| formula | space group | system | theory | remark | result |
|---|---|---|---|---|---|
| MnCd2I5Cl | Cm, monoclinic | - | DSH | - | largest spin moment on one atom 4.693 μB |
| CuRh5 | P4/mmm, tetragonal | at 4 GPa | r2SCAN meta-GGA | without LO-TO splitting | highest zone-center phonon frequency 261 cm⁻¹ |
| Ru2YSrSi2 | P4mm, tetragonal | - | BEEF-vdW | - | volume 21.4 Å³ per atom |
| Ga2InSbAs2 | Cm, monoclinic | - | r2SCAN meta-GGA | - | formation energy -0.35 eV per atom |
| Al3In2AuSc3 | P-62m, hexagonal | - | PET-OMAD-S (machine-learned potential) | - | volume 19.5 Å³ per atom |
| AgAuZrHf | P4mm, tetragonal | - | PET-MAD-S 1.6 (machine-learned potential) | - | formation energy -0.35 eV per atom |
| FeMn2CrHf2 | C2/m, monoclinic | - | r²SCAN+rVV10 | doubtful | net magnetic moment 0.65 μB per atom |
| Mn2Cd3SeTe4 | I-4m2, tetragonal | in the Cd3Zn2SeTe4 lattice | r²SCAN+rVV10 | - | calculated band gap 0.79 eV |